When the Si solute atom at the (111) surface of aluminum (Al) (Fm3̄m, no. 225) (unreconstructed, with the B step (close-packed, with a triangular microfacet), on the vicinal (332) surface with terraces 13.1 Å wide, one Si per 8.5 Å of step, with Si in place of a step-edge Al atom) is calculated with DFT-PBEsol (remark: converged only to about 0.04 eV), the change in the work function from the clean surface's is 0.05 eV.